Relaxed structures from a DFT study of an O vacancy holding one H in amorphous In-Hf oxide (In:Hf = 5:1)

They can include metastable forms and reference structures, such as a clean host or a free molecule. Learned potentials proposed many of the starting structures, and made any amorphous part.

A periodic cell (HHf10In50O94, charge +1), relaxed in r2SCAN:
155
Lattice="12.6403 0 0 0 12.6403 0 0 0 12.6403" pbc="T T T"
O 3.633 9.544 0.044
O 4.851 12.328 0.003
In 3.486 6.93 0.082
O 0.02 4.31 0.192
O 2.916 4.865 0.201
In 1.456 9.621 0.222
O 5.465 5.96 0.287
O 8.026 5.965 0.273
O 1.797 11.797 0.348
O 9.349 9.007 0.359
H 12.105 9.538 0.441
In 12.581 0.161 0.616
Hf 7.558 9.929 0.699
In 0.096 6.453 0.801
In 9.553 7.074 1.207
In 10.68 10.351 1.311
O 7.255 0.868 1.403
In 8.89 2.338 1.637
In 4.126 11.033 1.59
O 7.105 8.107 1.67
O 10.407 3.969 1.863
Hf 6.763 5.688 1.938
O 12.415 1.636 2.006
O 6.265 10.854 2.013
O 2.112 2.965 2.145
O 5.007 4.213 2.138
O 8.83 10.967 2.13
O 3.389 6.934 2.18
O 11.38 7.533 2.231
In 12.551 3.658 2.344
O 1.454 9.432 2.267
O 7.606 3.838 2.429
O 11.913 11.664 2.406
O 0.827 5.507 2.513
In 2.93 4.909 2.6
O 8.68 6.192 2.982
O 3.108 12.112 3.114
Hf 7.495 12.165 3.105
O 9.43 1.004 3.188
O 4.177 9.598 3.232
In 5.946 8.65 3.268
In 1.034 11.028 3.527
In 2.407 1.479 3.558
In 6.014 3.051 3.564
In 2.563 8.215 3.598
In 11.573 0.889 3.701
O 6.084 6.549 3.662
In 9.793 4.467 3.823
O 7.009 1.31 4.239
Hf 11.616 7.81 4.248
O 11.617 3.142 4.289
O 9.777 8.805 4.438
O 0.908 0.259 4.506
O 4.295 2.089 4.472
O 0.903 7.348 4.631
O 12.152 9.87 4.605
O 5.907 11.568 4.561
O 2.979 4.873 4.757
In 8.415 7.273 4.774
O 10.531 6.129 4.951
O 2.153 9.889 5.03
In 3.916 10.972 4.975
O 8.413 11.61 4.955
O 6.872 8.675 5.13
In 10.307 10.791 5.072
O 8.647 3.377 5.157
In 8.951 1.282 5.335
O 5.654 4.268 5.307
O 1.812 2.554 5.431
O 3.738 7.538 5.447
O 10.83 0.27 5.537
In 5.595 0.743 5.72
In 5.39 6.325 5.675
Hf 3.74 3.447 6.06
In 2.021 6.237 6.053
In 12.509 3.168 6.194
In 7.032 10.432 6.275
O 7.487 6.124 6.402
O 3.798 12.572 6.446
O 11.603 7.982 6.482
In 0.601 9.558 6.52
In 7.332 3.957 6.622
In 1.819 0.742 6.702
O 4.856 10.183 6.835
O 5.95 2.36 7.015
In 11.202 5.997 7.042
O 10.742 3.981 7.136
O 0.584 5.035 7.076
O 10.778 10.737 7.095
O 3.906 5.104 7.347
O 1.491 11.389 7.253
O 6.606 12.237 7.347
O 9.022 1.225 7.44
O 1.778 7.856 7.427
In 3.787 8.551 7.372
O 0.041 1.61 7.644
O 3.081 2.364 7.605
O 8.165 9.269 7.781
In 10.719 0 7.943
O 5.359 7.225 7.901
In 10.393 8.918 7.972
O 9.673 6.794 8.273
In 7.506 7.205 8.311
In 4.801 11.759 8.423
In 7.13 1.304 8.527
O 7.869 3.429 8.604
O 0.09 9.415 8.583
In 9.986 3.267 8.902
In 0.786 4.889 9.267
Hf 4.398 5.844 9.25
In 1.554 11.182 9.283
O 3.094 8.941 9.368
O 12.284 6.65 9.496
O 12.322 12.191 9.546
O 5.209 0.876 9.62
O 10.661 1.418 9.638
In 3.643 2.346 9.58
O 2.414 6.214 9.579
Hf 1.209 8.031 9.579
O 5.941 10.296 9.562
O 2.068 0.673 9.732
O 9.548 11.446 9.711
Hf 0.173 1.669 9.808
O 6.566 5.786 9.785
In 7.992 10.046 9.931
O 11.846 3.63 9.994
O 1.71 3.229 10.075
O 10.449 8.882 10.071
O 4.673 4.104 10.225
O 3.533 11.235 10.188
O 8.097 7.908 10.273
In 10.17 6.816 10.386
O 7.747 1.263 10.535
In 7.301 3.968 10.571
O 9.357 4.631 10.566
In 11.466 10.555 10.556
O 4.561 7.373 10.845
Hf 4.543 9.489 10.809
O 0.867 9.802 10.86
In 9.556 0.396 11.173
In 3.054 0.121 11.603
In 6.707 7.076 11.607
O 0.404 1.553 11.817
O 3.498 2.15 11.939
O 6.329 9.189 11.908
O 7.734 11.6 11.989
O 6.493 2.856 12.145
In 10.755 3.996 12.061
Hf 6.553 0.663 12.161
O 1.464 7.509 12.221
In 1.698 3.201 12.322
O 10.879 6.29 12.314
O 10.97 11.784 12.267
O 9.807 2.121 12.436
In 4.733 3.86 12.577

A periodic cell (HHf10In50O94, charge +1), relaxed in HSE06:
155
Lattice="12.6403 0 0 0 12.6403 0 0 0 12.6403" pbc="T T T"
O 3.626 9.609 0.039
In 3.484 6.879 0.111
O 0.015 4.311 0.194
O 2.919 4.824 0.218
In 1.46 9.623 0.205
O 5.476 5.927 0.293
O 8.024 6.002 0.297
O 1.753 11.805 0.295
O 9.34 8.993 0.41
H 12.079 9.559 0.404
In 12.579 0.179 0.603
Hf 7.538 9.913 0.727
In 0.094 6.44 0.835
In 9.572 7.061 1.224
In 10.66 10.383 1.289
O 7.278 0.885 1.389
In 8.916 2.355 1.647
In 4.155 11.043 1.592
O 7.055 8.117 1.702
O 12.21 1.663 1.923
O 10.395 3.994 1.9
Hf 6.767 5.685 1.949
O 6.266 10.897 2.003
O 4.98 4.178 2.141
O 8.823 10.97 2.125
O 2.06 2.922 2.19
O 3.388 6.902 2.202
O 1.464 9.453 2.25
In 12.545 3.634 2.34
O 11.385 7.5 2.256
O 7.583 3.831 2.409
O 11.915 11.658 2.376
O 0.829 5.466 2.518
In 2.913 4.871 2.609
O 8.68 6.193 3.004
O 3.135 12.11 3.103
Hf 7.507 12.181 3.102
O 9.411 1.003 3.185
O 4.188 9.594 3.227
In 5.915 8.601 3.312
In 1.024 11.031 3.505
In 2.444 1.461 3.59
In 6.015 3.042 3.558
In 2.562 8.23 3.571
In 11.567 0.88 3.679
O 6.09 6.521 3.693
In 9.829 4.477 3.855
O 7.013 1.317 4.245
O 11.644 3.136 4.302
Hf 11.608 7.816 4.271
O 0.893 0.273 4.41
O 4.312 2.084 4.483
O 9.78 8.796 4.475
O 0.914 7.369 4.612
O 12.149 9.883 4.617
O 5.907 11.575 4.57
O 2.977 4.861 4.768
In 8.407 7.269 4.786
O 8.409 11.599 4.949
O 10.541 6.131 4.979
O 2.16 9.909 5.003
In 3.918 10.989 4.964
O 6.89 8.682 5.131
In 10.302 10.794 5.082
O 8.687 3.374 5.173
In 8.963 1.274 5.327
O 5.675 4.241 5.305
O 3.764 7.528 5.443
O 10.824 0.255 5.504
O 1.84 2.522 5.46
In 5.614 0.736 5.728
In 5.383 6.281 5.7
In 2.023 6.255 6.016
Hf 3.759 3.447 6.06
In 12.532 3.176 6.191
In 7.025 10.436 6.267
O 7.477 6.116 6.421
O 3.811 12.58 6.438
O 11.617 7.99 6.497
In 0.632 9.583 6.49
In 7.355 3.944 6.619
In 1.864 0.779 6.769
O 4.846 10.189 6.826
O 6.004 2.345 7.008
O 0.608 5.045 7.051
In 11.221 6.014 7.067
O 10.718 10.738 7.107
O 10.782 4.003 7.168
O 1.493 11.43 7.239
O 3.976 5.116 7.33
O 8.998 1.185 7.423
O 1.806 7.869 7.387
In 3.819 8.543 7.359
O 6.601 12.22 7.357
O 3.131 2.385 7.625
O 0.096 1.671 7.66
O 8.148 9.273 7.797
O 5.373 7.242 7.938
In 10.373 8.917 7.964
In 10.621 12.589 8.004
O 9.672 6.808 8.278
In 7.51 7.218 8.328
In 4.799 11.752 8.422
In 7.124 1.295 8.528
O 0.146 9.45 8.53
O 7.889 3.42 8.616
In 10 3.295 8.911
In 0.788 4.882 9.236
Hf 4.399 5.858 9.262
In 1.524 11.189 9.264
O 12.292 6.641 9.439
O 3.119 8.908 9.354
O 2.405 6.208 9.545
Hf 1.22 8.036 9.502
O 12.291 12.183 9.543
O 5.189 0.876 9.586
O 10.644 1.427 9.62
In 3.648 2.354 9.599
O 5.922 10.304 9.583
O 2.051 0.669 9.725
O 9.539 11.43 9.739
Hf 0.165 1.667 9.79
O 6.572 5.803 9.815
In 7.957 10.06 9.943
O 11.848 3.635 10.003
O 10.518 8.87 10.045
O 1.703 3.236 10.057
O 4.653 4.121 10.224
O 3.504 11.224 10.159
O 8.11 7.93 10.288
In 10.183 6.833 10.387
O 7.738 1.191 10.525
In 7.315 3.991 10.566
O 9.365 4.652 10.565
In 11.47 10.551 10.586
Hf 4.522 9.48 10.816
O 0.864 9.766 10.836
O 4.536 7.36 10.893
In 9.561 0.416 11.175
In 3.048 0.109 11.586
In 6.707 7.083 11.624
O 0.396 1.568 11.803
O 3.474 2.147 11.92
O 6.314 9.17 11.919
In 10.77 4.003 12.045
O 7.717 11.564 11.997
O 6.481 2.85 12.087
Hf 6.564 0.643 12.167
In 1.68 3.212 12.276
O 10.886 6.294 12.312
O 1.481 7.498 12.32
O 10.959 11.81 12.253
O 9.762 2.172 12.411
In 4.737 3.837 12.581
O 4.836 12.357 12.639

A periodic cell (HHf10In50O94, charge +1), relaxed in r2SCAN:
155
Lattice="12.6403 0 0 0 12.6403 0 0 0 12.6403" pbc="T T T"
In 3.404 6.905 0.046
O 9.36 8.996 0.01
O 3.532 9.554 0.048
O 12.624 4.322 0.154
O 2.862 4.836 0.185
O 5.406 5.954 0.295
O 7.944 5.957 0.283
In 1.361 9.639 0.269
O 1.808 11.819 0.412
In 12.562 0.157 0.623
Hf 7.588 10.057 0.603
In 0.019 6.462 0.785
O 7.302 0.808 1.321
In 9.421 7.084 1.272
In 10.868 10.26 1.313
In 8.921 2.289 1.627
In 4.113 11.026 1.573
O 7.549 8.3 1.746
O 12.177 1.675 1.919
O 10.347 3.976 1.861
Hf 6.705 5.535 1.916
O 6.296 10.854 1.976
O 8.908 10.962 1.985
O 4.947 4.138 2.127
O 3.228 6.897 2.118
O 2.026 2.925 2.16
O 11.278 7.561 2.212
In 12.5 3.649 2.316
O 1.388 9.387 2.305
O 7.536 3.719 2.375
O 0.732 5.505 2.504
O 11.961 11.709 2.48
In 2.857 4.884 2.591
O 8.574 6.084 3.049
In 6.088 8.713 3.139
O 3.135 12.085 3.142
Hf 7.581 12.144 3.061
O 9.399 0.946 3.191
O 4.235 9.539 3.174
O 5.912 6.604 3.423
In 2.432 1.471 3.583
In 5.987 3.01 3.588
In 2.594 8.191 3.598
In 1.062 11.025 3.558
In 11.583 0.88 3.705
In 9.801 4.443 3.844
O 6.988 1.245 4.209
Hf 11.658 7.814 4.235
O 11.6 3.117 4.291
O 9.809 8.812 4.429
O 0.929 0.272 4.532
O 4.299 2.068 4.495
O 0.919 7.324 4.645
O 12.191 9.852 4.638
O 5.948 11.485 4.559
O 2.954 4.848 4.737
In 8.511 7.269 4.793
O 10.548 6.131 4.927
O 8.44 11.543 4.903
O 2.184 9.855 5.032
In 3.958 10.898 4.96
O 8.588 3.352 5.113
O 6.833 8.554 5.098
In 10.351 10.78 5.078
In 8.931 1.268 5.325
O 5.629 4.348 5.291
O 10.821 0.267 5.546
O 1.824 2.558 5.453
In 5.485 6.455 5.514
O 3.728 7.514 5.459
In 5.589 0.688 5.707
Hf 3.733 3.457 6.077
In 2.039 6.208 6.072
In 12.512 3.157 6.187
In 7.032 10.382 6.22
O 7.513 6.137 6.378
O 3.808 12.498 6.438
O 11.59 7.97 6.474
In 7.307 3.981 6.594
In 0.613 9.51 6.55
In 1.831 0.704 6.691
O 4.883 10.121 6.843
O 5.951 2.353 6.949
In 11.198 5.99 7.029
O 10.713 3.978 7.098
O 0.562 5.027 7.073
O 10.772 10.713 7.106
O 1.49 11.34 7.264
O 6.619 12.2 7.344
O 9.013 1.224 7.421
O 3.744 5.048 7.416
In 3.772 8.519 7.401
O 1.763 7.833 7.458
O 0.048 1.593 7.622
O 3.133 2.273 7.583
O 8.163 9.257 7.731
In 10.733 0 7.902
O 5.33 7.159 7.876
In 10.424 8.905 8.029
O 9.665 6.813 8.278
In 7.473 7.202 8.312
In 4.808 11.728 8.42
In 7.12 1.31 8.489
O 7.85 3.443 8.564
O 0.008 9.359 8.629
In 9.969 3.246 8.867
In 0.783 4.876 9.247
Hf 4.36 5.817 9.244
In 1.575 11.175 9.295
O 3.038 8.953 9.391
O 12.258 6.622 9.506
O 12.332 12.19 9.494
O 5.237 0.859 9.622
O 10.658 1.405 9.602
In 3.637 2.31 9.57
O 2.383 6.214 9.638
O 5.898 10.25 9.588
O 2.068 0.66 9.733
Hf 1.182 8.014 9.656
O 9.566 11.431 9.658
Hf 0.165 1.658 9.784
O 6.547 5.778 9.793
In 7.95 10.107 9.801
O 1.704 3.212 10.037
O 11.832 3.62 9.959
O 4.659 4.078 10.211
O 7.994 7.987 10.246
O 10.423 8.842 10.215
O 3.542 11.242 10.199
In 10.191 6.714 10.357
O 7.764 1.326 10.496
In 7.278 3.943 10.542
O 9.339 4.618 10.539
In 11.476 10.582 10.526
O 4.523 7.365 10.834
Hf 4.496 9.477 10.852
O 0.848 9.837 10.888
In 9.555 0.398 11.14
In 3.029 0.11 11.625
In 6.656 7.078 11.597
H 9.719 8.917 11.724
O 0.394 1.531 11.794
O 7.705 11.609 11.835
O 3.468 2.141 11.925
Hf 6.53 0.7 12.1
O 6.45 2.851 12.124
In 10.715 3.988 12.063
O 6.199 9.153 12.071
O 1.375 7.522 12.157
O 10.966 11.789 12.239
In 1.65 3.192 12.28
O 10.777 6.289 12.348
O 9.771 2.131 12.396
In 4.683 3.846 12.555
O 4.857 12.33 12.634

A periodic cell (HHf10In50O94, charge +1), relaxed in HSE06:
155
Lattice="12.6403 0 0 0 12.6403 0 0 0 12.6403" pbc="T T T"
O 3.523 9.635 0.04
O 4.844 12.37 0.015
In 3.389 6.863 0.071
O 12.613 4.325 0.161
O 2.853 4.806 0.19
O 5.405 5.921 0.295
O 7.927 6.006 0.316
In 1.342 9.653 0.256
O 1.737 11.838 0.343
In 12.544 0.198 0.611
Hf 7.601 10.074 0.602
In 0.002 6.452 0.815
O 7.305 0.845 1.339
In 9.415 7.107 1.289
In 10.908 10.291 1.268
In 8.942 2.301 1.643
In 4.149 11.024 1.583
O 7.6 8.363 1.802
O 12.126 1.685 1.917
O 10.351 3.97 1.9
Hf 6.701 5.51 1.919
O 6.31 10.878 1.977
O 8.929 10.993 1.953
O 4.939 4.111 2.126
O 3.239 6.866 2.138
O 2.017 2.908 2.21
In 12.507 3.634 2.324
O 11.269 7.478 2.251
O 1.442 9.42 2.292
O 7.529 3.703 2.384
O 0.745 5.474 2.503
O 11.981 11.735 2.482
In 2.85 4.858 2.605
O 8.571 6.074 3.066
In 6.11 8.712 3.149
O 3.147 12.081 3.121
Hf 7.61 12.153 3.056
O 9.403 0.953 3.196
O 4.265 9.53 3.173
O 5.925 6.606 3.412
In 1.064 11.029 3.545
In 2.453 1.458 3.601
In 5.978 2.978 3.572
In 2.608 8.201 3.577
In 11.597 0.875 3.711
In 9.82 4.448 3.861
O 7 1.243 4.227
O 11.627 3.111 4.311
Hf 11.657 7.808 4.256
O 0.949 0.27 4.522
O 4.311 2.053 4.501
O 9.823 8.796 4.463
O 0.941 7.339 4.632
O 5.949 11.485 4.572
O 2.971 4.845 4.747
O 12.198 9.858 4.655
In 8.507 7.265 4.788
O 10.545 6.124 4.948
O 8.444 11.517 4.885
O 2.202 9.865 5.01
In 3.967 10.903 4.953
O 8.637 3.35 5.141
O 6.851 8.554 5.094
In 10.354 10.773 5.087
In 8.946 1.265 5.319
O 5.646 4.325 5.275
O 10.818 0.25 5.533
O 1.844 2.55 5.467
In 5.483 6.418 5.482
O 3.756 7.503 5.463
In 5.6 0.677 5.715
In 2.052 6.214 6.05
Hf 3.745 3.447 6.085
In 12.538 3.161 6.192
In 7.03 10.38 6.212
O 7.495 6.129 6.377
O 3.813 12.494 6.42
O 11.613 7.953 6.479
In 0.661 9.511 6.522
In 7.317 3.966 6.579
In 1.844 0.707 6.694
O 4.882 10.121 6.843
O 5.975 2.345 6.939
In 11.2 5.987 7.029
O 10.75 3.983 7.127
O 0.574 5.042 7.058
O 10.685 10.71 7.119
O 1.498 11.351 7.268
O 8.979 1.182 7.404
O 3.77 5.04 7.417
O 1.801 7.841 7.431
In 3.815 8.503 7.398
O 6.61 12.186 7.35
O 0.088 1.622 7.626
O 3.155 2.258 7.587
O 8.146 9.241 7.723
O 5.34 7.157 7.921
In 10.649 12.601 7.943
In 10.45 8.892 8.019
O 9.674 6.815 8.283
In 7.474 7.19 8.315
In 4.807 11.716 8.419
In 7.104 1.305 8.485
O 7.863 3.444 8.555
O 0.03 9.361 8.567
In 9.973 3.272 8.875
In 0.774 4.879 9.225
Hf 4.352 5.814 9.256
In 1.542 11.191 9.292
O 3.067 8.931 9.381
O 12.266 6.626 9.496
O 12.289 12.177 9.484
O 5.21 0.859 9.579
O 10.632 1.416 9.58
In 3.62 2.304 9.572
O 2.368 6.211 9.621
Hf 1.197 8.025 9.586
O 5.896 10.264 9.612
O 9.529 11.431 9.686
O 2.032 0.653 9.763
Hf 0.145 1.655 9.767
O 6.54 5.766 9.825
In 7.941 10.083 9.758
O 1.686 3.216 10.009
O 11.826 3.631 9.96
O 4.621 4.074 10.21
O 7.976 7.985 10.234
O 10.435 8.851 10.182
O 3.522 11.238 10.176
In 10.219 6.726 10.357
O 7.739 1.334 10.489
In 7.29 3.937 10.534
O 9.34 4.63 10.539
In 11.457 10.59 10.569
O 4.496 7.359 10.884
Hf 4.486 9.477 10.863
O 0.836 9.808 10.851
In 9.528 0.429 11.137
In 3.03 0.097 11.623
In 6.644 7.081 11.606
H 9.685 8.9 11.709
O 0.34 1.582 11.785
O 3.435 2.139 11.908
O 7.695 11.65 11.869
In 10.725 3.991 12.049
Hf 6.531 0.713 12.129
O 6.437 2.869 12.104
O 6.194 9.143 12.091
In 1.626 3.21 12.223
O 10.948 11.862 12.211
O 10.769 6.291 12.347
O 1.38 7.521 12.255
O 9.731 2.176 12.388
In 4.668 3.833 12.545
O 9.318 8.974 12.621

A periodic cell (HHf10In50O94, charge +1), relaxed in r2SCAN:
155
Lattice="12.6403 0 0 0 12.6403 0 0 0 12.6403" pbc="T T T"
O 12.621 4.232 0.109
In 3.448 6.925 0.076
O 3.605 9.471 0.077
O 2.873 4.834 0.201
In 1.445 9.601 0.243
O 5.427 6.004 0.319
O 7.989 5.956 0.265
O 9.505 9.104 0.321
In 12.597 0.05 0.507
O 1.884 11.768 0.479
Hf 7.731 10.072 0.661
In 0.065 6.394 0.759
In 9.445 7.155 1.227
In 11.296 9.85 1.16
O 7.096 0.923 1.402
In 8.806 2.335 1.578
In 4.124 11.022 1.589
O 11.963 1.527 1.721
O 7.396 8.221 1.687
O 10.34 3.962 1.813
Hf 6.739 5.646 1.933
O 6.25 10.813 1.996
O 1.963 2.849 2.141
O 4.92 4.178 2.136
O 3.205 6.848 2.146
O 8.739 11.166 2.067
In 12.47 3.512 2.225
O 11.362 7.691 2.178
O 1.429 9.363 2.318
O 7.537 3.821 2.419
O 0.667 5.41 2.477
H 10.023 11.437 2.461
In 2.797 4.837 2.581
O 11.026 11.375 2.82
O 8.652 6.155 3.001
Hf 7.403 12.226 3.101
O 9.28 1.062 3.186
In 6.083 8.765 3.164
O 4.213 9.537 3.218
O 3.199 12.067 3.231
O 5.976 6.63 3.507
In 11.398 0.884 3.591
In 2.412 1.412 3.605
In 5.959 3.041 3.559
In 2.636 8.151 3.634
In 1.135 10.934 3.586
In 9.802 4.442 3.796
O 0.711 0.219 3.958
O 11.616 3.079 4.208
O 6.952 1.337 4.296
Hf 11.693 7.79 4.255
O 4.28 2.082 4.498
O 9.855 8.799 4.479
O 0.954 7.264 4.626
O 5.922 11.549 4.584
O 2.828 4.745 4.739
O 12.269 9.799 4.654
In 8.509 7.289 4.772
O 10.574 6.104 4.902
In 10.389 10.835 4.939
O 8.431 11.617 4.922
In 3.978 10.917 5.02
O 8.639 3.385 5.134
O 6.882 8.626 5.099
O 2.234 9.831 5.08
O 5.622 4.346 5.29
In 8.916 1.283 5.357
O 10.834 0.359 5.548
O 1.802 2.309 5.497
O 3.738 7.475 5.465
In 5.508 6.455 5.579
In 5.58 0.739 5.765
Hf 3.757 3.484 6.049
In 12.507 3.067 6.132
In 2.044 6.183 6.101
In 7.089 10.426 6.241
O 7.537 6.135 6.356
O 11.658 7.908 6.473
In 0.643 9.515 6.547
In 7.327 3.979 6.589
O 3.85 12.524 6.559
O 4.92 10.128 6.849
O 5.955 2.393 7.008
In 11.204 5.926 7
O 10.782 10.72 7.01
In 1.968 0.78 7.064
O 10.744 3.912 7.073
O 0.577 4.96 7.067
O 1.494 11.38 7.225
O 3.811 5.126 7.359
In 3.806 8.523 7.392
O 6.638 12.231 7.359
O 9.024 1.247 7.459
O 1.803 7.819 7.457
O 3.181 2.447 7.641
O 0.053 1.624 7.675
O 8.171 9.228 7.739
O 5.388 7.189 7.872
In 10.404 8.893 7.882
In 10.701 12.606 7.903
O 9.692 6.769 8.234
In 7.524 7.155 8.311
In 7.136 1.328 8.519
In 4.849 11.729 8.46
O 7.884 3.471 8.567
O 0.109 9.386 8.59
In 9.994 3.224 8.862
Hf 4.391 5.847 9.239
In 0.784 4.857 9.251
In 1.568 11.107 9.262
O 3.099 8.955 9.385
O 2.11 0.653 9.489
O 12.294 6.627 9.543
O 12.343 12.16 9.491
O 10.667 1.378 9.632
In 3.693 2.353 9.617
O 2.408 6.198 9.621
Hf 1.217 8 9.623
O 5.955 10.274 9.584
O 5.244 0.863 9.667
O 9.514 11.457 9.655
Hf 0.158 1.636 9.768
O 6.562 5.78 9.793
In 8.022 10.003 9.84
O 11.851 3.576 9.965
O 10.42 8.892 9.986
O 1.716 3.195 10.054
O 4.655 4.133 10.243
O 3.52 11.238 10.236
O 8.098 7.893 10.267
In 10.185 6.823 10.362
O 7.737 1.367 10.515
O 9.379 4.667 10.512
In 11.437 10.562 10.508
In 7.341 3.963 10.559
O 4.569 7.388 10.84
Hf 4.564 9.497 10.861
O 0.847 9.796 10.88
In 9.505 0.393 11.164
In 2.978 0.135 11.599
In 6.692 7.104 11.616
O 0.715 1.344 11.739
O 3.542 2.137 11.905
O 6.357 9.223 11.967
O 7.729 11.726 11.965
Hf 6.471 0.719 12.115
O 6.484 2.909 12.146
In 10.663 4.033 12.077
O 1.422 7.487 12.185
O 10.97 11.8 12.187
In 1.703 3.181 12.256
O 10.824 6.311 12.347
O 9.677 2.183 12.36
In 4.724 3.893 12.574
O 4.813 12.3 12.611

A periodic cell (HHf10In50O94, charge +1), relaxed in HSE06:
155
Lattice="12.6403 0 0 0 12.6403 0 0 0 12.6403" pbc="T T T"
O 4.827 12.357 0.006
O 12.602 4.263 0.122
In 3.432 6.875 0.095
O 3.604 9.583 0.061
O 2.855 4.809 0.202
In 1.445 9.641 0.225
O 5.423 5.967 0.323
O 7.969 5.999 0.295
O 9.527 9.117 0.311
O 1.786 11.829 0.343
In 12.547 0.116 0.439
Hf 7.76 10.097 0.661
In 0.04 6.402 0.782
In 9.431 7.183 1.241
In 11.31 9.848 1.159
O 7.124 0.95 1.43
In 8.849 2.323 1.614
In 4.176 11.021 1.601
O 7.47 8.296 1.735
O 12.03 1.49 1.805
O 10.354 3.926 1.854
Hf 6.738 5.598 1.931
O 6.273 10.833 1.996
O 4.912 4.148 2.135
O 8.761 11.187 2.059
O 1.964 2.859 2.203
In 12.484 3.499 2.233
O 3.219 6.825 2.162
O 11.354 7.7 2.193
O 1.485 9.413 2.305
O 7.529 3.788 2.419
O 0.659 5.4 2.477
H 10.068 11.451 2.488
In 2.784 4.824 2.602
O 11.043 11.365 2.857
O 8.658 6.135 3.006
Hf 7.431 12.223 3.114
O 9.315 1.055 3.213
In 6.11 8.76 3.164
O 4.248 9.526 3.216
O 3.2 12.063 3.185
O 5.999 6.629 3.486
In 2.42 1.403 3.606
In 5.949 3.013 3.55
In 2.653 8.163 3.615
In 1.141 10.937 3.592
In 11.441 0.869 3.653
In 9.83 4.438 3.813
O 0.753 0.199 4.078
O 11.645 3.071 4.234
O 6.964 1.334 4.307
Hf 11.701 7.792 4.273
O 4.289 2.065 4.499
O 9.868 8.78 4.513
O 0.978 7.286 4.615
O 5.927 11.551 4.582
O 12.282 9.802 4.684
O 2.855 4.756 4.753
In 8.507 7.282 4.753
O 10.586 6.097 4.9
O 8.428 11.584 4.92
In 10.385 10.821 4.952
In 3.996 10.913 5.003
O 8.668 3.387 5.146
O 6.899 8.621 5.088
O 2.257 9.84 5.065
O 5.626 4.333 5.281
In 8.923 1.287 5.354
O 1.828 2.339 5.487
In 5.516 6.431 5.54
O 3.765 7.466 5.465
O 10.813 0.336 5.572
In 5.586 0.727 5.766
In 12.534 3.094 6.14
Hf 3.759 3.465 6.06
In 2.057 6.191 6.083
In 7.089 10.415 6.234
O 7.53 6.127 6.345
O 11.674 7.888 6.479
In 0.692 9.517 6.535
O 3.85 12.503 6.515
In 7.327 3.966 6.569
O 4.926 10.116 6.839
In 1.96 0.767 6.984
O 5.962 2.388 6.99
In 11.188 5.92 6.985
O 10.699 10.709 7.023
O 10.764 3.915 7.087
O 0.574 4.992 7.051
O 1.516 11.39 7.246
O 8.965 1.216 7.44
O 3.793 5.087 7.383
O 1.837 7.828 7.434
In 3.847 8.502 7.392
O 6.625 12.215 7.357
O 3.197 2.372 7.63
O 0.115 1.659 7.654
O 8.161 9.192 7.727
O 5.39 7.154 7.889
In 10.415 8.869 7.865
In 10.599 12.569 7.928
O 9.698 6.755 8.244
In 7.524 7.123 8.314
In 4.851 11.706 8.446
In 7.104 1.327 8.515
O 0.126 9.394 8.545
O 7.879 3.482 8.551
In 9.978 3.256 8.86
In 0.761 4.88 9.224
Hf 4.374 5.832 9.249
In 1.538 11.145 9.275
O 3.135 8.917 9.38
O 12.291 12.16 9.463
O 2.062 0.643 9.63
O 5.207 0.861 9.615
O 10.628 1.394 9.586
In 3.66 2.346 9.608
O 2.391 6.199 9.618
O 12.301 6.648 9.562
Hf 1.233 8.017 9.572
O 5.965 10.259 9.587
Hf 0.125 1.647 9.739
O 9.473 11.454 9.663
O 6.547 5.767 9.82
In 8.021 9.966 9.791
O 11.828 3.607 9.943
O 1.694 3.218 9.999
O 10.422 8.901 9.958
O 4.621 4.117 10.238
O 3.535 11.218 10.188
O 8.096 7.872 10.261
In 10.195 6.837 10.37
O 7.718 1.397 10.508
In 7.33 3.947 10.548
O 9.359 4.653 10.531
In 11.421 10.565 10.512
O 0.841 9.781 10.845
O 4.55 7.375 10.893
Hf 4.568 9.484 10.862
In 9.487 0.412 11.145
In 3.041 0.11 11.578
In 6.681 7.097 11.622
O 0.472 1.529 11.737
O 3.473 2.142 11.89
O 6.366 9.209 11.983
O 7.74 11.771 11.987
O 6.455 2.918 12.134
In 10.679 4.014 12.051
Hf 6.499 0.744 12.159
In 1.658 3.221 12.173
O 10.949 11.822 12.15
O 1.433 7.504 12.278
O 9.686 2.178 12.381
O 10.803 6.318 12.354
In 4.693 3.867 12.577
